* orthorhombic LaCuO2 (Pnma): DFT (r2SCAN) bulk modulus 91 GPa; vs expt.: LaCuO2 (delafossite, R-3m): bulk modulus = 154 GPa (powder, 298 K, 3rd-order Birch-Murnaghan fit, high-pressure XRD)
* tetragonal Hg2CdZnTe4 (I-42m), temperature: 600, bands: hse06, carriers: holes, doping: 19: phonons at Γ and the response to a field (r2SCAN+rVV10) static dielectric constant εs (AMSET input) 16.5, effective energy of the polar optical phonons 12 meV
* cubic BeCo2O4 (Fd-3m), temperature: 300: hybrid DFT (HSE06) c-axis κl at T = 300 K obtained by solving the BTE at the HSE06 level 75.90 W/mK
* cubic Si26C27P (F-43m): DFT (r2SCAN) total magnetic moment per atom 0.00 Bohr magnetons per atom
* BaMg(O2)2 (P4/mmm): hybrid DFT (HSE06) computed minimum direct energy gap 2.68 eV
* trigonal MgZn7O8 (P3m1): hybrid DFT (HSE06) κL along a at 300 K (HSE06, BTE) 33.26 W/mK, lattice contribution to the thermal conductivity along b at 300 K (Boltzmann transport, HSE06 hybrid functional) 33.26 W/mK, c-axis κl at T = 300 K obtained by solving the BTE at the HSE06 level 37.25 W/mK, Λ at κ_cum/κL = 0.5 (HSE06 phonon BTE, 300 K) 205.3 nm, isotropic average of κl at 300 K in the absence of isotopic disorder (HSE06 Boltzmann transport calculation) 37.24 W/mK, four-phonon scattering rate normalized to the total rate for heat-carrying phonons at 300 K (BTE at the HSE06 level) 9.0 %
* tetragonal TlZn2AuTe4 (I-42m): hybrid DFT (HSE06) computed band-gap energy 0.36 eV
* monoclinic Tl2NiGeO6 (P21/c): r2SCAN+U, averaged at 300 K ⟨mh*⟩ 2.60 m_e
* monoclinic Tl2BiInS4 (C2/m): DFT (r2SCAN) ion-clamped dielectric constant 10.39, frequency of the lowest-lying optical mode 36 cm⁻¹, ω_max(Γ) with LO–TO splitting 270 cm⁻¹, maximum principal refractive index n_max 3.30, mean Born dynamical charge on In 4.12 e
* triclinic CaGe5(P2Se6)3 (P1): r2SCAN+rVV10 bulk modulus 23 GPa
* WMoS4 (P-6m2), temperature: 300: r2SCAN+rVV10 κph ∥ c (300 K, BTE, r2SCAN) 1.75 W/mK, isotope effect P = κ_pure/κ_nat − 1 on the lattice thermal conductivity at 300 K in vdW-corrected r2SCAN 26.5 %
* CaYB3O7 (Cmm2): DFT (r2SCAN) (remark: without LO-TO splitting) top zone-centre optical mode 1183 cm⁻¹
* monoclinic Cs4Hg3Zn3Ge2Se12 (C2/c): DFT (r2SCAN) average volume per atom 31.3 Å^3/atom
* SbOCl2 (Fddd): HSE06+D3 formation energy from the elements -0.89 eV/atom
* rhombohedral Cu4Zn3Si (R-3m): DFT (r2SCAN) transport spin polarization (negative if minority spins dominate) 0.00 %, minimum directional plasma frequency 7.89 eV, largest principal value of the plasma frequency tensor 8.12 eV, ρλ product 10.2 10⁻¹⁶ Ω m², best-axis resistivity scaling figure of merit ρ0 × λ 10.0 10⁻¹⁶ Ω m², highest ρλ among the transport axes 10.8 10⁻¹⁶ Ω m²
* monoclinic MgHfZrN3 (C2/m): DFT (r2SCAN) computed band-gap energy 0.00 eV